Computed values

When a neutral titanium vacancy in CaTi2Ga4 [I4/mmm, #139] (28-atom host supercell) is calculated with HISS, the DOS within ~0.4 eV of EF is 0.468 states/eV per atom.